Simulation summary

Q: What does r2SCAN+DMFT at 600 K with a fixed double counting give for Co$_{6}$GaGe [P4/mmm] (double counting: fixed, kelvin: 600)?
A: The magnetic-ion share of the DMFT DOS at the gap edge where that share is smaller (0 if gapless or if a wide band sets the gap) is 0.00 %.